Calculated properties

[HSE06 ΔSCF on r2SCAN+rVV10 geometries] hydroxylated m-HfO2(-111) with terminal and bridging OH coverages of 2.3 and 2.3 nm⁻², surface Hf atom (bonded to 6 O, and to O of the adsorbate; 1.5 Å below the adsorbate-free surface's top heavy atom) beside the adsorbed product of the step O-MoCl4* + H2O → O-MoCl3(OH)* + HCl (earlier: MoCl5 binds at O-H and loses Cl as HCl), coverage 0.76 per nm² (remark: its lab check passed, but had no case like this; its calibration, in a metal, may not carry over; the product may have lower forms; less sure for a transition metal in a compound): Hf 4f7/2 BE (vs. E_vac of the adsorbate-free surface, one-point calibration to experiment) = 21.64 eV